DFT results

When oxygen vacancy (V_O) close to the interface between amorphous HfO2 and amorphous In3GaZn2O8 (5.5 Å into the amorphous In3GaZn2O8 from interface 2, at a site bonded to 1 Ga + 1 In + 1 Zn) is calculated with HISS (remark: one site in one model; one charge is only metastable; the glass itself may hold the carrier; a nearby site is lower; a lower state of another sort isn't counted; not converged with the cell's size; a lower structure may be missing; the same calculation in HSE06 missed its lab check), the trap energy E_T − E_V for the +2/+1 transition, with respect to the a-In3GaZn2O8 valence band is 3.41 eV.
When an O vacancy near the interface of amorphous Al2O3 on amorphous In3GaZn2O8 (1.2 Å into the amorphous Al2O3 from interface 1, at a site bonded to 3 Al) is calculated with r2SCAN meta-GGA (remark: one site in one model; one charge is only metastable; not converged with the cell's size; a lower structure may be missing; the same calculation in HSE06 missed its lab check), the trap energy E_T − E_V for the +2/+1 transition, with respect to the a-In3GaZn2O8 valence band is 4.36 eV and the trap energy E_T − E_V for the +2/0 transition, with respect to the a-In3GaZn2O8 valence band is 3.25 eV.